Simulation summary

- MoSSe (P-6m2), -2.25% biaxial strain in the (0001) plane: LDA volume 18 Å³/atom
- MoWSe₆ (P4/mmm): PBE volume 30 Å³/atom